Formula & Symmetry & Functional & Result \\
\hline
V$_2$MnPd$_6$ & C2/m & SevenNet-l3i5 (machine-learned potential) & Hill-averaged shear modulus G$_H$ 39.81 GPa; E$_{Hill}$ 108.7 GPa; isotropic Poisson ratio (VRH) 0.365; longitudinal sound velocity v$_l$ (polycrystalline) 4.324 km s⁻¹; polycrystalline shear wave velocity 1.992 km s⁻¹; Debye temperature Θ$_D$ from the average sound velocity 273.2 K \\
Ga$_2$BP$_3$ & Cm & PET-OMat-S (machine-learned potential) & Hill-averaged shear modulus G$_H$ 65.19 GPa; E$_{Hill}$ 159.2 GPa; isotropic Poisson ratio (VRH) 0.221; Vickers hardness (empirical model) 9.843 GPa; longitudinal sound velocity v$_l$ (polycrystalline) 6.867 km s⁻¹; polycrystalline shear wave velocity 4.111 km s⁻¹ \\
Sc$_3$AsTe$_3$ & P2$_1$/m & SevenNet-0 (machine-learned potential) & Hill-averaged shear modulus G$_H$ 18.81 GPa; E$_{Hill}$ 46.89 GPa; isotropic Poisson ratio (VRH) 0.246; longitudinal sound velocity v$_l$ (polycrystalline) 3.278 km s⁻¹; polycrystalline shear wave velocity 1.901 km s⁻¹; Debye temperature Θ$_D$ from the average sound velocity 209.4 K \\
YAgSn$_2$S$_4$ & P2/m & BEEF-vdW & Hill-averaged shear modulus G$_H$ 24.23 GPa; E$_{Hill}$ 63.70 GPa; isotropic Poisson ratio (VRH) 0.314; longitudinal sound velocity v$_l$ (polycrystalline) 4.291 km s⁻¹; polycrystalline shear wave velocity 2.232 km s⁻¹; Debye temperature Θ$_D$ from the average sound velocity 257.8 K \\
Pt$_3$Ir$_2$Co & Cmmm & MACE-MPA-0 (machine-learned potential) & Hill-averaged shear modulus G$_H$ 121.7 GPa; E$_{Hill}$ 320.6 GPa; highest Γ-point phonon frequency of the simulation cell 199.2 cm^-1; isotropic Poisson ratio (VRH) 0.317; longitudinal sound velocity v$_l$ (polycrystalline) 4.819 km s⁻¹; polycrystalline shear wave velocity 2.496 km s⁻¹ \\
MgCd$_2$Te$_2$Se & P1 & PET-OMat-S (machine-learned potential) & Hill-averaged shear modulus G$_H$ 13.60 GPa; E$_{Hill}$ 36.40 GPa; highest Γ-point phonon frequency of the simulation cell 262.3 cm^-1; formation energy referenced to the Cc phases of MgCd$_2$Te$_3$ and MgCd$_2$Se$_3$ 12.04 meV/atom; isotropic Poisson ratio (VRH) 0.338; longitudinal sound velocity v$_l$ (polycrystalline) 3.388 km s⁻¹ \\
AlFe$_6$GaSi$_4$ & No. 191 & PET-OMat-S (machine-learned potential) & Hill-averaged shear modulus G$_H$ 100.3 GPa; E$_{Hill}$ 252.1 GPa; elastic modulus C$_{11}$ 347.7 GPa; elastic modulus C$_{12}$ 132.8 GPa; elastic modulus C$_{13}$ 69.48 GPa; elastic modulus C$_{33}$ 325.6 GPa \\
Zn$_5$Hg$_3$Se$_4$Te$_4$ & Cm & Stillinger-Weber (force field) & Hill-averaged shear modulus G$_H$ 23.56 GPa; E$_{Hill}$ 62.66 GPa; highest Γ-point phonon frequency of the simulation cell 303.1 cm^-1; formation energy referenced to the P3m1 phases of Zn$_2$SeTe and Hg$_2$SeTe 12.75 meV/atom; isotropic Poisson ratio (VRH) 0.330; longitudinal sound velocity v$_l$ (polycrystalline) 3.732 km s⁻¹ \\
Ti$_2$GeN & R$\bar{3}$m & PET-OMat-S (machine-learned potential) & Hill-averaged shear modulus G$_H$ 40.29 GPa; E$_{Hill}$ 110.8 GPa; elastic modulus C$_{11}$ 208.3 GPa; elastic modulus C$_{12}$ 99.07 GPa; elastic modulus C$_{13}$ 121.6 GPa; elastic modulus C$_{33}$ 242.6 GPa \\
MgTaGe & P4/nmm & PET-OMat-S (machine-learned potential) & Hill-averaged shear modulus G$_H$ 31.01 GPa; E$_{Hill}$ 83.92 GPa; elastic modulus C$_{11}$ 110.3 GPa; elastic modulus C$_{12}$ 103.9 GPa; elastic modulus C$_{13}$ 58.79 GPa; elastic modulus C$_{33}$ 198.3 GPa \\
Fe2CoPt3 & P2/m & SevenNet-0 (machine-learned potential) & Hill-averaged shear modulus G$_H$ 47.08 GPa; E$_{Hill}$ 129.8 GPa; isotropic Poisson ratio (VRH) 0.379; longitudinal sound velocity v$_l$ (polycrystalline) 3.995 km s⁻¹; polycrystalline shear wave velocity 1.762 km s⁻¹; Debye temperature Θ$_D$ from the average sound velocity 246.9 K \\
SrPb$_3$ & Pm$\bar{3}$m & PET-OMAD-S (machine-learned potential) & Hill-averaged shear modulus G$_H$ 16.04 GPa; E$_{Hill}$ 42.06 GPa; elastic modulus C$_{11}$ 50.47 GPa; elastic modulus C$_{12}$ 30.47 GPa; elastic modulus C$_{44}$ 22.01 GPa; isotropic Poisson ratio (VRH) 0.311 \\
La2YSb2 & P4/mbm & PET-OMat-S (machine-learned potential) & Hill-averaged shear modulus G$_H$ 33.16 GPa; E$_{Hill}$ 82.31 GPa; elastic modulus C$_{11}$ 88.19 GPa; elastic modulus C$_{12}$ 32.44 GPa; elastic modulus C$_{13}$ 36.22 GPa; elastic modulus C$_{33}$ 90.63 GPa \\
Ir$_8$Co & I4/mmm & MACE-MPA-0 (machine-learned potential) & Hill-averaged shear modulus G$_H$ 215.7 GPa; E$_{Hill}$ 547.6 GPa; elastic modulus C$_{11}$ 699.8 GPa; elastic modulus C$_{12}$ 206.6 GPa; elastic modulus C$_{13}$ 280.0 GPa; elastic modulus C$_{33}$ 633.8 GPa \\
Fe$_6$SiGe$_2$ & P$\bar{6}$2m & PET-OMat-S (machine-learned potential) & Hill-averaged shear modulus G$_H$ 50.46 GPa; E$_{Hill}$ 135.4 GPa; elastic modulus C$_{11}$ 224.3 GPa; elastic modulus C$_{12}$ 127.9 GPa; elastic modulus C$_{13}$ 108.9 GPa; elastic modulus C$_{33}$ 165.3 GPa \\
Ca2ZnO3 & Cmc21 & SevenNet-l3i5+D3(BJ) (machine-learned potential) & Hill-averaged shear modulus G$_H$ 30.09 GPa; E$_{Hill}$ 81.51 GPa; isotropic Poisson ratio (VRH) 0.354; longitudinal sound velocity v$_l$ (polycrystalline) 6.064 km s⁻¹; polycrystalline shear wave velocity 2.880 km s⁻¹; Debye temperature Θ$_D$ from the average sound velocity 393.2 K \\